Simulation summary

Calculations on Ca4PBiBrCl (P2/m) with SevenNet-0+D3(BJ) (machine-learned potential) (remark: doubtful: the cell and its end members may not have kept one structure) yield a Ca4PBiBr2–Ca4PBiCl2 mixing energy (P2/m endmembers as reference) of 15.35 meV atom⁻¹.